MgSnSi2O7 (C2), Al substituting for Si, 1 in 6
functional: r2SCAN meta-GGA
net spin moment of the cell: 1 μB
largest spin moment on one atom: 0.379 μB

tetragonal TiHf2Mg2 (I4/mmm, #139), Li dopant on a Mg site (Li_Mg), 1 in 10
functional: HSE06 hybrid DFT
density of states within about 0.4 eV of the Fermi level: 0.603 states/eV per atom

Zr2TiS6 (C2/m), sheet, 2 layers
functional: rVV10
ionization energy: 6.39 eV

hexagonal Ga3PdRh2Sc3(10-10) surface (P-62m, #189), 12.4 Å film
functional: r2SCAN meta-GGA
remark: doubtful
density of states within about 0.2 eV of the Fermi level: 0.693 states/eV per atom

monoclinic CuSe2Cl (P2_1/c, #14), ultrathin sheet, 5 layers
functional: r²SCAN+D3(BJ)-ATM
electron affinity: 4.95 eV

tetragonal AlCu2BSe4(100) surface (I-4, #82), 5.4 Å film
functional: HISS+SOC
remark: doubtful: the cells may differ in a second way, such as a distortion that only some of them made, so their differences needn't come from the stated change
ionization energy: 6.40 eV

tetragonal Ga3MgCa(100) surface (I-4m2, #119), 6.3 Å film
functional: r2SCAN meta-GGA
remark: doubtful: the cells may differ in a second way, such as a distortion that only some of them made, so their differences needn't come from the stated change
work function: 3.96 eV

monoclinic CdCs2I4 (P2_1/m, #11), Au dopant on a Cd site (Au_Cd), 1 in 4
functional: TASK
computed widest gap near the Fermi level: 3.783 eV
computed gap between filled and empty levels: 0.000 eV